Calculated properties

amorphous In-Ga oxide (In:Ga = 1:2), O atom (bonded to 3 In; 3.10 Å from the defect) at an O vacancy holding one H (charge -1; as H on metal; the missing O was bonded to 3 In and 1 Ga; nearest metals Ga at 1.8 Å, In at 2.2 Å, In at 2.4 Å, In at 2.7 Å and Ga at 2.8 Å)
functional: HSE06 on r2SCAN geometries
remark: such values missed their lab check; a learned potential made the glass; metals trap two of the electrons, and in HSE06 such forms are almost never as stable as charge +1; includes a lasting rearrangement of the glass
¹⁷O quadrupolar coupling constant C_Q: 5.74 MHz

Br-Si(111) surface with each top Si atom singly terminated, etch step (*Si)3SiBr + H2O(g) + H2O(g) → (*Si)3Si(OH) + HBr(g) + H2O(g) (H2O replacing Br, with a second H2O as the proton's relay), simulation cell of 1.15 nm²
functional: transition-state theory on rev-vdW-DF2//r2SCAN+rVV10
remark: r2SCAN+rVV10 missed its lab check on barriers
log base 10 of the per-second reaction rate constant of the adsorbed species at 25 °C: -15.7
log base 10 of the per-second reaction rate constant of the adsorbed species at 250 °C: -5.8
log base 10 of the per-second reaction rate constant of the adsorbed species at 600 °C: -0.7

amorphous In2O3, In atom (neighbours O at 2.14, 2.20, 2.20, 2.34 and 2.41 Å; H at 1.79 Å; nearest metal In at 3.18 Å; 1.79 Å from the defect) at an O vacancy holding two H (charge 0; as two H on metals; the missing O was bonded to 3 In; nearest metals In at 2.2 Å, In at 2.3 Å, In at 2.4 Å, In at 3.2 Å and In at 3.2 Å)
functional: HSE06 ΔSCF on r2SCAN geometries
remark: not checked against measurements; a learned potential made the glass
XPS chemical shift ΔEb of the In 3d level relative to its mean in the defect-free film: 0.05 eV

β-Si3N4(0001) with 6.0 NH2 and 6.0 NH per nm², band of the rock of CH3 bonded to N (mixed with the antisymmetric N-C stretch of CH3 bonded to N; the 3rd highest in wavenumber of 3 such; 4 modes per cell) at the reacting site after the step N-H* + HfCp(NMe2)3 → N-Hf(C5H5)(NMe2)2* + HNMe2, 1.5 nm² cell
functional: rev-vdW-DF2
remark: such values missed their lab check in r2SCAN+rVV10; the product may have lower forms
harmonic freq. (intensity-weighted avg.): 1041 cm⁻¹

gaseous CoH(iPr-amd), name: (N,N'-diisopropylacetamidinato)hydridocobalt
functional: ωB97X-D3(BJ)
centre-to-ligand Co–H distance: 1.595 Å
shortest central atom–ligand distance d(Co–N): 2.019 Å
maximum Co–N distance (central atom to ligand): 2.029 Å
smallest ∠(H–Co–N): 139 degrees
largest hydrogen–cobalt–nitrogen bond angle: 155 degrees
angle between two Co–N bonds: 66 degrees

reaction TiO(CH3CH(CH3)O)3* → TiO(CH3CH(CH3)O)2* + CH3CH(CH3)O* on N/Ti-terminated TiN(100)
functional: r2SCAN+rVV10//rev-vdW-DF2
remark: this method puts whole depositions too far uphill
energy change of the surface reaction, each species adsorbed on its own: 1.03 eV

F interstitial in an amorphous In-Zn mixed oxide (In:Zn = 2:1 by moles of metal)
functional: HSE06 (relaxed in HSE06)
remark: a learned potential made the glass; not checked against measurements; a lower hop is often missed; one hop doesn't show how mobile it is
site-to-site standard deviation of the lowest single-hop migration barrier of F in charge state -1: 0.43 eV

N on O's site in amorphous In-Ga oxide (In:Ga = 1:5), at an O site originally bonded to Ga at 1.84 Å, Ga at 1.91 Å, Ga at 1.95 Å, Fermi level at the conduction band minimum, against ½N2 and ½O2
functional: DFT-HSE06
remark: a learned potential made the glass; not checked against measurements, and a related check on crystals missed; a single hole may be bound too weakly; one site in one model
defect formation energy, q = 0: 4.49 eV

palladium interstitial in amorphous TiN, inserted into the largest voids, then relaxed, average over sites
functional: RPBE on r2SCAN geometries
remark: not checked against measurements; a learned potential made the glass; the glass settled further at some sites
formation energy in the Pd-rich limit (bulk Pd reference): 0.25 eV

amorphous In-Ga mixed oxide with a molar In-to-Ga ratio of 2:1, In atom (bonded to 6 O; to 5 O without the defect; 2.61 Å from the defect) at an O vacancy holding two H (charge +2; as one H on metal and a hydroxyl; the missing O was bonded to 2 In and 2 Ga; nearest metals Ga at 1.8 Å, Ga at 1.9 Å, In at 2.7 Å, In at 3.2 Å and Ga at 3.5 Å)
functional: HSE06 on r2SCAN geometries
remark: such values missed their lab check, which had only other elements; a learned potential made the glass; includes a lasting rearrangement of the glass
quadrupole coupling constant C_Q of ¹¹⁵In: 197 MHz

tetragonal barium titanate (space group P4mm, #99), antimony replacing titanium (SbTi)
functional: DD-RSH-CAM
remark: the perfect host is probably unstable at 0 K; this method missed its lab check
(0/−1) charge transition level below the CBM: 0.24 eV

bare GaN(10-10), C atom (bonded to O and Co) of intact adsorbed CoCp(CO)2, coverage 1.01 per nm²
functional: PBEsol ΔSCF on r2SCAN+rVV10 geometries
remark: its lab check passed, but had no case like this; less sure, as electrons probably drifted into a level that the hole pulls down
C 1s core-level binding energy (CLBE, from the surface's pre-adsorption vacuum level, aligned to one measured peak): 291.90 eV